Simulation summary

1. WMoSe3Te (P-3m1, no. 164), substitutional I on the Te site, site fraction 1/8: r²SCAN+D3(BJ) lattice constant a 3.353 Å, lattice constant c 26.79 Å, mean distance from the doped site to its 3 nearest neighbours 2.778 Å, change in volume per atom 0.270 %
2. (11-20) Hf2PdNi3Al2 surface (P3m1, no. 156), film thickness 4.1 Å: DFT-r2SCAN mean distance to the nearest neighbour 2.450 Å, distance between the film's outermost nuclei 2.381 Å, shortest distance between two atoms 2.399 Å
3. (101) V6Ga2C surface (I4/mmm, no. 139), film thickness 13.2 Å: DFT (LDA) work function 4.6 eV
4. Nb3Mo3Al2C4 (P3m1), neutral C vacancy (site 4 of 4), 48-atom cell: DFT-HSE06 density of states within about 0.4 eV of the Fermi level 0.384 states/eV per atom